r2SCAN meta-GGA gives tetragonal KFe2P2 [I4/mmm] a largest atomic moment of 2.60 μB, a magnetisation of 0.00 T and a lead of parallel spins over the best other order of -251 meV per magnetic atom. r2SCAN meta-GGA predicts that GdYAl2O6 [Pmn21] (remark: the magnetic order is undecided) has a net moment of 0.70 μB per atom. Boltzmann transport with scattering in proportion to the density of states (r2SCAN's bands fitted to HSE06's, with spin-orbit coupling) gives monoclinic CsKSb2S4 [C2] (temperature: 600, bands: hse06, doping: 21) a Seebeck coefficient with 10²¹ electrons per cm³ at 600 K, with scattering in proportion to the density of states of -74 μV/K and a Seebeck coefficient with 10²¹ holes per cm³ at 600 K, with scattering in proportion to the density of states of 58 μV/K. r2SCAN meta-GGA predicts that HgBeTe2 [I-42d] has an energy of formation of -0.32 eV per atom. r2SCAN meta-GGA predicts that tetragonal CuBe2AlTe4 [I-4] has a shear modulus of 34 GPa and a Young's modulus of 85 GPa. r2SCAN meta-GGA gives tetragonal InPb2Bi2 [I4/mmm] a density of 10.28 g/cm³, a cohesive energy of 2.43 eV/atom and a states at Fermi level of 0.542 per eV per atom. Boltzmann equation in r2SCAN+rVV10, with Be's mass set to 65.4 gives tetragonal BeGa2GeN4 [I-42m] (temperature: 300, mass of: Be, mass: 65.4) a share of the lattice thermal conductivity that is tunnelling between modes at 300 K by the Boltzmann equation in r2SCAN, with one element's mass changed of 0.23 %, a share of the heat-carrying phonons' scattering that is by four-phonon collisions at 300 K by the Boltzmann equation in r2SCAN, with one element's mass changed of 3.4 %, a free path beyond which half of the heat is carried at 300 K by the Boltzmann equation in r2SCAN, with one element's mass changed of 130.2 nm, a lattice thermal conductivity along a at 300 K by the Boltzmann equation in r2SCAN, with one element's mass changed of 63.07 W/(m K), a lattice thermal conductivity along b at 300 K by the Boltzmann equation in r2SCAN, with one element's mass changed of 63.07 W/(m K) and a lattice thermal conductivity along c at 300 K by the Boltzmann equation in r2SCAN, with one element's mass changed of 65.05 W/(m K). Boltzmann equation in r2SCAN+rVV10 gives cubic CsRbTlAsTe3 [P213] (temperature: 300) a mean lattice thermal conductivity at 300 K by the Boltzmann equation in r2SCAN of 0.22 W/(m K), a lattice thermal conductivity in its worst direction at 300 K by the Boltzmann equation in r2SCAN of 0.22 W/(m K), a ratio of the best direction's lattice thermal conductivity to the worst's at 300 K by the Boltzmann equation in r2SCAN of 1.00, a mean width of the phonons, as a share of their frequency, in r2SCAN with dispersion forces at 300 K of 6.2 % and a share of the lattice thermal conductivity that is tunnelling between modes in r2SCAN with dispersion forces at 300 K of 52 %. r2SCAN+rVV10 predicts that the (100) surface of SO2Cl2 [Fdd2] has a surface energy of 0.09 J/m². r2SCANh gives wurtsalt ZnZrN2 [P3m1] a computed least direct gap of 3.85 eV, a computed band gap with spin-orbit coupling of 3.17 eV, a density of 6.27 g/cm³ and an energy above competing phases of -60 meV/atom. r2SCAN meta-GGA predicts that the (20-1) face of monoclinic Ac2O3 [C2/m] has a surface energy of 0.88 J/m². r2SCAN meta-GGA predicts that cubic Co2MnSn [Fm-3m] has a density of 9.19 g/cm³, an energy above competing phases of -19 meV/atom, a cohesive energy of 4.12 eV/atom and a states at Fermi level of 0.38 per eV per atom. r2SCAN, from the optical spectrum gives Cu3BS4 [P-43m] a plasma energy of the free electrons of 3.13 eV. r2SCAN meta-GGA predicts that the (01-12) surface of CsCd2InTe4 [P3121] has a surface energy of 0.21 J/m². Boltzmann equation in the hybrid HSE06, with Sc's mass set to 96 gives rhombohedral ScCr(BO3)2 [R-3] (temperature: 300, mass of: Sc, mass: 96.0) a mean width of the phonons, as a share of their frequency, at 300 K by the Boltzmann equation in HSE06, with one element's mass changed of 0.79 %, a share of the lattice thermal conductivity that is tunnelling between modes at 300 K by the Boltzmann equation in HSE06, with one element's mass changed of 1.48 %, a share of the heat-carrying phonons' scattering that is by four-phonon collisions at 300 K by the Boltzmann equation in HSE06, with one element's mass changed of 2.8 % and a free path beyond which half of the heat is carried at 300 K by the Boltzmann equation in HSE06, with one element's mass changed of 73.7 nm. HSE06 hybrid DFT predicts that monoclinic RuAsSe [P21/c] has a computed least direct gap of 2.05 eV. r2SCAN meta-GGA gives tetragonal MgPt5Si [P4/mmm] a density of 15.86 g/cm³, an energy above competing phases of 11 meV/atom, a cohesive energy of 5.66 eV/atom and a states at Fermi level of 0.60 per eV per atom. r2SCAN+D4 predicts that rhombohedral Bi2PtTe4 [R-3m] has a density of 8.85 g/cm³, an energy above competing phases of 157 meV/atom and a states at Fermi level of 0.609 per eV per atom. DD-RSH-CAM gives orthorhombic AlVO4 [Cmcm] a computed excess of the least direct gap over the band gap by DD-RSH-CAM of 0.00 eV. Boltzmann equation in PET-MAD, on a structure that the potential relaxed and DFT didn't predicts that cubic RuBe4Si [F-43m] (temperature: 300) (remark: without scattering by electrons) has a lattice thermal conductivity along b at 300 K by the Boltzmann equation in a learned potential of 19.56 W/(m K) and a lattice thermal conductivity along c at 300 K by the Boltzmann equation in a learned potential of 19.56 W/(m K). r2SCAN with the gap of HSE06, with independent particles gives rhombohedral Lu5In5Te8Se2 [R3m] a film's extinction coefficient k at 365 nm of 2.26 and a film's refractive index n at 365 nm of 4.24. HSE06 hybrid DFT predicts that rhombohedral KGa3Al2SnP6 [R3m] has an energy of formation of -0.51 eV per atom. r2SCAN meta-GGA predicts that tetragonal Li2SiN4S [I-4] has a computed band gap of 4.20 eV. r2SCAN+rVV10 predicts that orthorhombic PtInTe [Pbca] has a net moment of 0.00 μB per atom.